DFT results

Formula	Space group	System	Method	Result
ThSn4	P4/mmm	(001) surface	r²SCAN	E_surf 0.39 J/m2
AgUS3	R-3	-	an independent-particle absorption spectrum (r²SCAN, shifted to HSE06's gap)	theoretical offset of the absorption edge above E_g 0.09 eV; refractive-index anisotropy at 589 nm 0.133; refractive index at 589 nm 3.57
La6Ir2O	P21/c, monoclinic	-	r²SCAN	rigidity modulus 20 GPa; modulus of elasticity 52 GPa
LiCa5Mg9P9S	P3m1, trigonal	-	HSE06	theoretical band gap 1.25 eV